Computed values

Q: What does DFT-PBE give for orthorhombic YAsTe in Cmcm?
A: The volume is 30.1 Å³/atom.